Computed values

* a-InGaZnO4 model prepared by cooling at 3 K/ps, O atom (bonded to 3 Ga and 1 Zn; 3.09 Å from the defect) at interstitial H (charge +1; as a hydroxyl; nearest metals Ga at 2.3 Å, Zn at 2.4 Å, Zn at 2.5 Å, Ga at 2.6 Å and Zn at 3.2 Å): r²SCAN (remark: such values missed their lab check; a learned potential made the glass) ¹⁷O quadrupole coupling C_Q (eQV_zz/h) -3.13 MHz, quadrupolar asymmetry 0.46